F atom transfer from adsorbed SiCl2F2 to the Si-terminated TaSi2(10-12) surface, leaving SiCl2F* by rev-vdW-DF2 (remark: this method missed its lab check; the saddle is mainly another motion than the bond's breaking) → activation energy from the adsorbed reactant 0.69 eV, ETS − E(gas-phase reactant) 0.36 eV
the reaction Ti(NH3)CpCl3* → Ti(HCl)(NH2)CpCl2* on N/Ti-terminated TiN(100) by r²SCAN+rVV10//rev-vdW-DF2 (remark: the same calculation in rev-vdW-DF2 missed its lab check; probably too high; only an estimate, as no saddle converged) → activation energy from the adsorbed reactant 3.16 eV
elementary step Pt(CH2)* → Pt* + CH2* on the Si termination of PtSi(011) (cell with b < a < c) by optB88-vdW//rev-vdW-DF2 (remark: the same calculation in rev-vdW-DF2 missed its lab check; the saddle has no imaginary mode on a rigid slab) → activation energy from the adsorbed reactant 0.48 eV
dissociation of adsorbed SiFI2 into adsorbed SiFI and I on the Ni/Si-terminated NiSi(111) surface by optB88-vdW//rev-vdW-DF2 (remark: the same calculation in rev-vdW-DF2 missed its lab check) → activation energy from the adsorbed reactant 0.08 eV
TiSi(210) surface reaction SiBr2Cl* → SiBr2* + Cl* (Si-terminated slab, cell edges b < c < a) by r²SCAN+rVV10//rev-vdW-DF2 (remark: the same calculation in rev-vdW-DF2 missed its lab check) → activation energy from the adsorbed reactant 0.23 eV
SiCl3N(CH3)2_ad → SiCl2N(CH3)2_ad + Cl_ad on δ-Ni2Si (100) (Ni-terminated, axes b < a < c) by r²SCAN+rVV10//rev-vdW-DF2 (remark: the same calculation in rev-vdW-DF2 missed its lab check) → activation energy from the adsorbed reactant 0.45 eV, ETS − E(gas-phase reactant) -1.26 eV
dissociation of adsorbed CH3CH2CH2CH3 into adsorbed CH3CH2CH2CH2 and H on Ir(111) by optB88-vdW//rev-vdW-DF2 (remark: the same calculation in rev-vdW-DF2 missed its lab check) → activation energy from the adsorbed reactant 0.70 eV, ETS − E(gas-phase reactant) 0.08 eV
the reaction Sc(CH3)Br2* → ScBr2* + CH3* on Al/Sc-terminated Al3Sc(111) by optB88-vdW//rev-vdW-DF2 (remark: the same calculation in rev-vdW-DF2 missed its lab check) → activation energy from the adsorbed reactant 0.63 eV